compound & system & functional & remark & result \\
\hline
initially bare Si(100), with buckled dimers (p(2×2)), after adsorbing 5.1 Cl per nm² & reaction HCl(g) → Cl(surface) + 1/2 H2(g), 1.18 nm² cell & RPBE//r2SCAN+rVV10 & r2SCAN+rVV10 missed its lab check on metals & mean reaction energy between zero coverage and this coverage -1.46 eV \\
AlN(10-10), with one OH on each top Al and one H on each top N, after replacing 4.3 OH per nm² by Cl & reaction OH(surface) + HCl(g) → Cl(surface) + H2O(g), 0.93 nm² cell & r2SCAN+rVV10 & not checked against measurements; the starting surface has a lower form & mean reaction energy between zero coverage and this coverage -0.11 eV; avg. reaction energy, initial coverage 2.2 nm⁻², final coverage as stated -0.05 eV \\